Calculated properties

| Compound | Space group | Theory | Result |
|---|---|---|---|
| Sc3BiAs2 | P-3m1 | r2SCAN | formation energy -1.3 eV/atom |
| (101) monoclinic Pb7Bi4Se13 surface | C2/m | r2SCAN+rVV10 | surface energy 0.5 J/m2 |
| LiMgIn3P4 | I222 | r2SCAN+rVV10 | volume 23 Å³/atom |
| cubic Ca2InSb13 | Fm-3m | r2SCAN+rVV10 | ratio of the second-greatest to the greatest of the three principal plasma energies 1; share of sunlight that a flat surface absorbs 15 %; transmittance of daylight through a film 10 nm thick 28 %; plasmonic quality −ε1/ε2 at 532 nm 2.45; reflectance at 532 nm 84 %; contrast of the reflectance between polarisations at 532 nm 0 points |